Hf<sub>3</sub>NbO (#221) by r2SCAN -> bulk modulus B 162 GPa
Sr<sub>3</sub>Ca<sub>3</sub>TiS<sub>8</sub> (#166) by r²SCAN+rVV10 -> bulk modulus B 55 GPa
ordered NiGa<sub>0.25</sub>Al<sub>0.75</sub> (#123) by r2SCAN -> bulk modulus B 178 GPa
La2Rh2Zn15 (R-3m) by r2SCAN -> bulk modulus B 93 GPa
Y<sub>2</sub>Cu<sub>5</sub>Zn<sub>5</sub> (#47) by r2SCAN -> bulk modulus B 108 GPa
CaIn<sub>2</sub>F<sub>6</sub> (#15) by r2SCAN -> bulk modulus B 70 GPa
Ba3MgPt2O9 (P63/mmc) by r2SCAN -> bulk modulus B 114 GPa
dolomite-type BaSn(BO<sub>3</sub>)<sub>2</sub> by r2SCAN -> bulk modulus B 108 GPa